{"formula": "4H-SiC", "case": "phosphorus–phosphorus defect pair (P_Si–P_C), 4H polytype, charge 0, on the C site with 4 Si at 1.88 to 1.90 Å and the Si site with 4 C at 1.88 to 1.89 Å, atom: P with 3 C at 1.81 to 1.82 Å, 1 P at 2.40 Å and 3 Si at 2.54 to 2.55 Å, part of the defect", "xc": "PBEsol ΔSCF on r2SCAN geometries", "remark": "such values missed their lab check, which had only other elements", "P 2p core-level shift with respect to P_Si in the +1 charge state [eV]": -1.88}
{"formula": "β-Si3N4", "case": "phosphorus–oxygen defect pair (P_Si–O_N), charge -2, on the N site with 3 Si at 1.73 Å, atom: P with 2 N at 1.79 to 1.80 Å and 1 Si at 2.22 Å, part of the defect", "xc": "HSE06 ΔSCF on r2SCAN geometries", "remark": "such values missed their lab check, which had only other elements", "P 2p core-level shift with respect to P_Si in the +1 charge state [eV]": -6.62}